DFT results

| compound | symmetry | theory | remark | lowest optical phonon frequency at Γ (imaginary shown as negative) [cm⁻¹] |
|---|---|---|---|---|
| AgCu₄Al₅ | Cm, No. 8 | EAM (force field) | doubtful: it relaxed to a cell whose proportions differ from the given one's by over 8% | -38.44 |
| K5Cl3Br2 | C2/m | PET-MAD-S 1.6 (machine-learned potential) | - | 56.59 |